First-principles data

compound  space group  functional  result
MnAgAuGa  P-4m2  r2SCAN meta-GGA  electrons per atom (filled shells, Mn 3d) 5.5; band centre from the Fermi level (filled shells, Mn 3d) -3.56 eV; electrons per atom (filled shells, Ag 4d) 9.8; band centre from the Fermi level (filled shells, Ag 4d) -5.60 eV; electrons per atom (filled shells, Au 5d) 9.6; band centre from the Fermi level (filled shells, Au 5d) -5.41 eV
monoclinic Ag3HfBr2F6  C2/m, no. 12  r2SCAN meta-GGA  states at the Fermi level 0.36 per eV per atom